Calculated properties

DFT-r2SCAN predicts that Zn guest atoms at the symmetric (10-11)[1-210] tilt boundary of hcp Ru (1.52 solute atoms per nm²) (remark: this method missed its lab check) has a segregation energy at the most stable site, relative to the most stable site in bulk Ru (negative = bound) of -0.54 eV.